1. a-InGaZnO4 at a low density of 5.24 g/cm³, Zn atom (bonded to 4 O; 3.68 Å from the defect) at an O vacancy (charge 0; the missing O was bonded to 1 Ga and 3 Zn; nearest metals Ga at 1.6 Å, Zn at 1.7 Å, Zn at 2.5 Å, Zn at 2.6 Å and Zn at 3.7 Å): LAK on r²SCAN geometries (remark: such values missed their lab check; a learned potential made the glass) ⁶⁷Zn quadrupole coupling constant (C_Q) 20.4 MHz